Simulation summary

DFT (r2SCAN) predicts that YAlO$_3$ (yttrium orthoaluminate) (space group R$\bar{3}$c) (+1.2% (0001) biaxial strain) has a lowest optical phonon frequency at Γ (imaginary shown as negative) of 63.70 cm-1.
DFT (r2SCAN) predicts that Nb$_2$TiSrO$_8$ (space group C2/m) has a lowest optical phonon frequency at Γ (imaginary shown as negative) of 57.12 cm-1.
MACE-MPA-0+D3(BJ) (machine-learned potential) gives AlIn$_3$As$_2$Sb$_2$ (space group P3m1) (pressurized to 4 GPa) a lowest optical phonon frequency at Γ (imaginary shown as negative) of 16.84 cm-1.
HSE03 predicts that SnZn$_2$Hf$_2$ (space group Cmmm) has a lowest optical phonon frequency at Γ (imaginary shown as negative) of 79.97 cm-1.
MACE-MPA-0 (machine-learned potential) gives RuAl2 (space group I4/mmm) (-2.25% uniaxial strain along [110]) a lowest optical phonon frequency at Γ (imaginary shown as negative) of 232.1 cm-1.
HISS predicts that HgNiYSi$_2$ (space group I$\bar{4}$m2) has a lowest optical phonon frequency at Γ (imaginary shown as negative) of 83.18 cm-1.
DFT (r2SCAN) predicts that LuCuSe2 (space group Pnma) has a lowest optical phonon frequency at Γ (imaginary shown as negative) of 34.16 cm-1, a κ$_l$,avg (300 K) of 1.220 W/mK and a Tr(κ$_L$)/3 at room temperature with zero isotopic mass variance of 1.222 W/mK.
DFT (r2SCAN) predicts that Nb$_5$Al (space group Cmmm) (pressurized to 7.5 GPa) has a lowest optical phonon frequency at Γ (imaginary shown as negative) of 114.0 cm-1.